Calculated properties

hexagonal MnSe in P6_3/mmc (-0.5% axial strain in the [0001] direction) was studied in DFT (r2SCAN) (remark: without LO-TO splitting), where its highest zone-center phonon equals 219 cm⁻¹.